MgSiO3 (amorphous), reaction Si-O + HBr → Si-Br + H-O of one molecule with one Si-O bond, for one 1.64 Å Si–O bond chosen for a low-energy transition state, attacked Si bonded to 4 O, leaving O bonded to 2 Si and 1 Mg at 124° and 130° to that bond; transition-state theory on r²SCAN+rVV10 (remark: not checked against measurements; a learned potential made the glass; other bonds change too; the search is unsure in glasses with a metal; rough, as the saddle's unstable mode wasn't resolved; no tunnelling or back reaction); log10 of the rate per bond in s⁻¹ (in equilibrium with the gas at 1 bar, 400 °C) -10.6; log10 of the rate per bond in s⁻¹ (in equilibrium with the gas at 1 bar, 900 °C) -4.1